Calculated properties

aqueous oxidation of the Ge-Ge bond of GeH2(GeH3)-GeH3 (a cluster model of germanium) by H2O2 with NH3, +3 explicit H2O, [preassociated etchant] = 1 M, one-step oxidation by ωB97M-V/SMD//B3LYP-D4 (remark: this method missed its lab check; the change with temperature is unreliable; probably too high, as this functional overestimates saddles with a long O-O bond; ωB97M-V's barriers for Ge and SiGe are far above those from measured etch rates) => Gibbs energy barrier at 80 °C (largest rise from the reactants or any minimum reached first) 158.3 kJ/mol, log10 of the Eyring rate per bond in s⁻¹ (80 °C, 1 mol/L of preassociated etchant) -10.5
oxidation of GeH$_2$(SiH$_3$)-SiH$_3$ (cluster representation of SiGe) at its Ge–Si bond by the aqueous H$_2$O$_2$/H$_3$O⁺ system, +3 explicit H2O, [preassociated etchant] = 1 M, one-step oxidation by ωB97M-V/SMD//B3LYP-D4 (remark: this method missed its lab check; the change with temperature is unreliable; probably too high, as this functional overestimates saddles with a long O-O bond; ωB97M-V's barriers for Ge and SiGe are far above those from measured etch rates) => Gibbs energy barrier at 80 °C (largest rise from the reactants or any minimum reached first) 152.9 kJ/mol, log10 of the Eyring rate per bond in s⁻¹ (80 °C, 1 mol/L of preassociated etchant) -9.7
aqueous cleavage of the Si-F bond of Si(OH)3-F by water (helped by NH4⁺), 3 additional explicit water molecules, 1 M etchant, associative mechanism by ωB97M-V/SMD//B3LYP-D4 (remark: this method missed its lab check; the change with temperature is unreliable) => Gibbs energy barrier at 80 °C (largest rise from the reactants or any minimum reached first) 87.7 kJ/mol, log10 of the Eyring rate per bond in s⁻¹ (80 °C, 1 mol/L of etchant) -0.1
Si–N scission by H2O (aq, H$_3$PO$_4$-assisted) at corner Si(NH$_2$)-NH of cage Si$_4$(NH)$_6$ (Si3N4 cluster model, H at other corners), 3 additional explicit water molecules, 1 M etchant, associative mechanism by ωB97M-V/SMD//B3LYP-D4 (remark: this method missed its lab check; the change with temperature is unreliable; ωB97M-V's Si-N barriers are far below those from measured etch rates) => Gibbs energy barrier at 80 °C (largest rise from the reactants or any minimum reached first) 22.4 kJ/mol, log10 of the Eyring rate per bond in s⁻¹ (80 °C, 1 mol/L of etchant) 9.6, Gibbs energy barrier at 160 °C (largest rise from the reactants or any minimum reached first) 39.3 kJ/mol, log10 of the Eyring rate per bond in s⁻¹ (160 °C, 1 mol/L of etchant) 8.2